La1 O6 Y3 in #5
functional: r²SCAN
remark: signs depend on the cell's orientation
linear EO (Pockels) coefficient r22: -0.35 pm/V
linear EO (Pockels) coefficient r61: 0.34 pm/V
linear EO (Pockels) coefficient r32: -0.27 pm/V
linear EO (Pockels) coefficient r43: -0.20 pm/V
linear EO (Pockels) coefficient r41: 0.08 pm/V
linear EO (Pockels) coefficient r52: 0.04 pm/V

Ge1 O6 Sc1 Ta1 in #102
functional: r²SCAN
remark: signs depend on the cell's orientation
linear EO (Pockels) coefficient r33: 4.76 pm/V
linear EO (Pockels) coefficient r13: 0.71 pm/V
linear EO (Pockels) coefficient r51: 0.38 pm/V

HoAgTe2 in P-421m
functional: r²SCAN and r²SCAN+rVV10
remark: signs depend on the cell's orientation
linear EO (Pockels) coefficient r41: 1.16 pm/V
linear EO (Pockels) coefficient r63: 0.27 pm/V

O9 V2 Zn4 in #4
functional: r²SCAN
remark: signs depend on the cell's orientation
linear EO (Pockels) coefficient r61: 1.42 pm/V
linear EO (Pockels) coefficient r63: -0.86 pm/V
linear EO (Pockels) coefficient r22: 0.76 pm/V
linear EO (Pockels) coefficient r52: -0.75 pm/V
linear EO (Pockels) coefficient r12: 0.71 pm/V
linear EO (Pockels) coefficient r41: -0.65 pm/V

AsP2O7 in P1
functional: r²SCAN
remark: signs depend on the cell's orientation
linear EO (Pockels) coefficient r11: 7.70 pm/V
linear EO (Pockels) coefficient r31: 7.58 pm/V
linear EO (Pockels) coefficient r53: 4.58 pm/V
linear EO (Pockels) coefficient r21: 4.40 pm/V
linear EO (Pockels) coefficient r43: 3.42 pm/V
linear EO (Pockels) coefficient r33: 3.27 pm/V

NH₄NaPO₃F·H₂O in #7
functional: r²SCAN and r²SCAN+rVV10
remark: signs depend on the cell's orientation
linear EO (Pockels) coefficient r51: -0.43 pm/V
linear EO (Pockels) coefficient r53: -0.10 pm/V
linear EO (Pockels) coefficient r13: 0.05 pm/V
linear EO (Pockels) coefficient r62: 0.00 pm/V

BiAsN in Cm
functional: r²SCAN and r²SCAN+rVV10
remark: signs depend on the cell's orientation
linear EO (Pockels) coefficient r51: 0.36 pm/V
linear EO (Pockels) coefficient r42: 0.10 pm/V
linear EO (Pockels) coefficient r23: 0.10 pm/V
linear EO (Pockels) coefficient r13: -0.08 pm/V

ZnGa2Se2S2 in P1
functional: r²SCAN
remark: signs depend on the cell's orientation
linear EO (Pockels) coefficient r42: -0.35 pm/V
linear EO (Pockels) coefficient r11: 0.35 pm/V
linear EO (Pockels) coefficient r23: -0.33 pm/V
linear EO (Pockels) coefficient r53: 0.31 pm/V
linear EO (Pockels) coefficient r51: 0.19 pm/V
linear EO (Pockels) coefficient r13: 0.18 pm/V